Cs2UZrO6 (space group Fm-3m)
functional: DFT-LDA
static dielectric constant: 39.3

AgNbSe2 (space group P63/mmc)
functional: r2SCAN meta-GGA
formation energy: -0.64 eV per atom

FeNiF₆ (space group #2)
functional: r²SCAN+U
volume: 11.6 Å³ per atom

K3Y(BO3)2 (space group Pnnm)
functional: GW (G0W0@r²SCAN)
calculated band gap: 6.01 eV